{"formula": "CeAlH6", "sg": "R-3m, #166", "xc": "r²SCAN", "mass per unit volume [g cm⁻³]": 3.84}
{"formula": "Ir4Ge5", "sg": "P21/m, #11", "xc": "r²SCAN", "heat of formation [eV per atom]": -0.30}
{"formula": "Cs3Pu3SbS8", "sg": "R-3m, #166", "xc": "r2SCAN+rVV10", "total magnetic moment per atom [μB per atom]": 0.93}
{"formula": "Ag(C4H4N2)(NO2)", "sg": "C2/c, #15", "xc": "r2SCAN+rVV10", "energy offset between the first and second valence bands [eV]": 0.04}
{"formula": "Mg4NiAu3", "sg": "P4/mmm, #123", "xc": "r²SCAN", "DOS at E_F [per eV per atom]": 0.32}
{"formula": "Rb3InP2", "sg": "P-1, #2", "xc": "r2SCAN+rVV10", "elastic constant C24 [GPa]": -1.8, "elastic constant C25 [GPa]": 0.7, "elastic constant C26 [GPa]": 1.6, "elastic constant C34 [GPa]": 2.1, "elastic constant C35 [GPa]": 0.8, "elastic constant C36 [GPa]": -0.2}
{"formula": "Pt2GeSi2", "sg": "P21/m, #11", "xc": "r²SCAN", "principal component of the electric field gradient at the germanium site [×10²¹ V/m²]": 9.48, "asymmetry parameter η of the Ge EFG tensor": 0.63, "Ge quadrupolar coupling magnitude [MHz]": 44.9, "Ge NQR frequency ν_NQR (highest line) [MHz]": 7.24}
{"formula": "LaPt3Ge", "sg": "I4mm", "xc": "r²SCAN", "elastic constant C11 [GPa]": 208, "elastic constant C12 [GPa]": 120, "elastic constant C13 [GPa]": 129, "elastic constant C33 [GPa]": 240, "elastic constant C44 [GPa]": 56.4, "elastic constant C66 [GPa]": 58.1}
{"formula": "Na2Cu2B12O21", "sg": "C2/c, #15", "xc": "r²SCAN", "atomic volume [Å^3/atom]": 10.5}
{"formula": "Sr2Au6In", "sg": "P-3m1, #164", "xc": "r²SCAN", "interband contribution to ε_2 at 0.5 eV": 60, "interband contribution to ε_2 at 0.75 eV": 51, "interband contribution to ε_2 at 1 eV": 38, "interband contribution to ε_2 at 1.25 eV": 30, "interband contribution to ε_2 at 1.5 eV": 22, "interband contribution to ε_2 at 2 eV": 15}
{"formula": "Y6C2Te3S", "sg": "C2/m", "xc": "r²SCAN", "computed band gap with SOC [eV]": 0.00}
{"formula": "ZrTaNb", "sg": "I4mm", "xc": "r²SCAN", "interband contribution to ε_2 at 0.5 eV": 142, "interband contribution to ε_2 at 0.75 eV": 73, "interband contribution to ε_2 at 1 eV": 42, "interband contribution to ε_2 at 1.25 eV": 24, "interband contribution to ε_2 at 1.5 eV": 29, "interband contribution to ε_2 at 2 eV": 17}